Calculated properties

surface reaction SiBrCl2_ads → SiCl2_ads + Br_ads on tetragonal MoSi2(110) terminated by both Mo and Si atoms by r2SCAN+rVV10//rev-vdW-DF2 (remark: the same calculation in rev-vdW-DF2 missed its lab check; the top lies below the separated reactants or products) => activation energy from the adsorbed reactant -0.01 eV